Computed values

Crystal & Case & Functional & Remark & Result \\
\hline
Cd-substituted SiGe (F-43m, 3.12% Cd occupancy on the Si site, 7.3×10²⁰ cm⁻³) & ordered alloy, periodic array of neutral dopants, at the undoped r2SCAN lattice, no spin-orbit coupling & HSE06 on r2SCAN geometries & not checked against measurements; its carriers are neither clearly free nor bound & shift of the conduction band edge on doping (aligned at the host's cores) 0.067 eV; spectral weight kept by the conduction band edge 97 %; share of the conduction band edge on Cd 0.9 % \\
saddle point for acidic hydrolysis of the Sc-N bond in ScCl$_{2}$(H$_{2}$O)-NHSc(OH)$_{2}$(H$_{2}$O), a cluster model of ScN, by H$_{3}$O⁺ in water & 3 further explicit waters, etchant at 1 mol/L, hydrolysis; at this point: Sc-N breaks and 2 H transfers & ωB97M-V/SMD//B3LYP-D4 & - & Sc-N Wiberg bond order (bond to the leaving group) 0.10; intrinsic atomic orbital charge on the central Sc 1.18 e; intrinsic atomic orbital charge on the leaving N -1.00 e \\
gaseous Si(NMe2)3(OiPr) & name: tris(dimethylamino)(isopropoxy)silane & binary-encounter-Bethe (BEB) theory on G0W0 levels//ωB97X-D3(BJ) & not checked against measurements & electron energy at the peak of the ionization cross section 74 eV \\
bare Ir(111) & band of the antisymmetric N-C stretch of CH3 bonded to N (mixed with the rock of CH3 bonded to N; the higher in wavenumber of 2 such; one mode per cell) at the reacting site before the step NMe2* + H* → HNMe2 (earlier: HNMe2 dissociates at a bond to H), 1.0 nm² cell & DFT-PBEsol & such values missed their lab check in r2SCAN+rVV10 & harmonic wavenumber 1125 cm-1 \\
low quartz (silica) & (B$_\text{Si}$–S$_\text{O}$) defect complex, charge +2, spin 1/2, about C1 symmetry, nucleus: Si with 3 O at 1.58 to 1.60 Å and 1 S at 2.36 Å, 2.36 Å from the atom with the most spin & DD-PBE0 on HSE06 geometries & the isotropic part lacks core polarization & isotropic ²⁹Si hyperfine coupling a 20.5 MHz; axial ²⁹Si hyperfine coupling b (A∥ = a + 2b) 0.88 MHz \\
(0001)-oriented wurtzite-phase ZnO, surface-hydroxylated to 5.6 bridging OH groups/nm² & O atom (bonded to C; 4.7 Å above the adsorbate-free surface's top heavy atom) of intact adsorbed Mo(CO)6, coverage 0.92 per nm² & r2SCAN ΔSCF on r2SCAN+rVV10 geometries & its lab check passed, but had no case like this; the slab has an unscreened polarization field; the slab's own field lowers the top's lines by roughly 0.2 eV against the substrate's; a bond of the surface opens & core-level O 1s binding energy (from the vacuum level of the adsorbate-free surface, calibrated to one measured line) 535.78 eV; core-level O 1s binding-energy shift (relative to the substrate's own line) 2.50 eV; initial-state part of the O 1s shift (relative to the substrate's own line) 1.80 eV \\
elementary step SiH$_{2}$Cl$_{2}$* → SiHCl$_{2}$* + H* on the Si termination of TaSi$_{2}$(10$\bar{1}$2) at 17.7 nm⁻² Ta precoverage & 1.53 nm² cell & optB88-vdW//rev-vdW-DF2 & the same calculation in rev-vdW-DF2 missed its lab check on clean surfaces' barriers; the layer has a lower arrangement that the search missed; the barrier may be far too high, as the path may not begin at the reactant's lowest pose; the saddle is mainly another motion than the bond's breaking; further bonds break past the saddle & energy of the transition state relative to the gas-phase reactant -0.81 eV \\
Ti solute at the Σ19(331)[1$\bar{1}$0] STGB in fcc Cu & substituting for Cu, 0.9 solute atoms per nm² & LAK + Landauer transport & the same calculation in r2SCAN missed its lab check on pure metals' clean boundaries; may not be converged & specific resistance added to the clean boundary's 0.137 fΩ m²; specific resistance 0.401 fΩ m²; mean electron reflection probability 31.6 %; Landauer conductance per area 0.7888 ×10¹⁵ S/m² \\